Calculated properties

Ti3Mo3C2N4 in P-3m1, +3.6% shear strain between [11-20] and [1-100] by DFT-PBEsol -> calculated E_gap 0.0 eV